1. ScLa3O6 (space group Ia-3): NEVPT2 energy of Cr³⁺'s ⁴T2 band 1.645 eV, energy of Cr³⁺'s ⁴T1(F) band 2.58 eV
2. spinel ZnGa2O4 (space group Fd-3m): NEVPT2 energy of Cr³⁺'s ⁴T2 band 2.30 eV, energy of Cr³⁺'s ⁴T1(F) band 3.34 eV
3. delafossite ScCuO2 (space group R-3m): NEVPT2 energy of Cr³⁺'s ⁴T2 band 2.07 eV, energy of Cr³⁺'s ⁴T1(F) band 3.08 eV